{"compound": "4H-SiC(112̄0), clean before adsorbing 29.8 F nm⁻²", "system": "removal of one surface atom as SiF3(g), A = 1.07 nm² per surface cell", "method": "r2SCAN+rVV10", "remark": "not checked against measurements; a rebuilt layer, which a real surface needn't reach; an upper bound", "removal energy at the easiest site found, with any ligands taken from the surface [eV]": 1.27}
{"compound": "diamond(100)-(2×1), with one H on each dimer atom, after replacing 15.8 H per nm² by F", "system": "removal of one surface atom as CF(g), 1.01 nm² cell", "method": "r2SCAN+rVV10", "remark": "not checked against measurements; an upper bound", "removal energy at the easiest site found, with any ligands taken from the surface [eV]": 8.60}